| Compound | Functional | E_B [eV] | Program/erase window [V] | Base-10 logarithm of the retention time t_ret in s | log₁₀(t_erase/s) |
|---|---|---|---|---|---|
| threefold vacancy beside two Sc in HfO2, 4 nm on 4.5 nm of SiO2 | r²SCAN (Freysoldt) | 1.63 | 2.62 | 11.2 | -2.45 |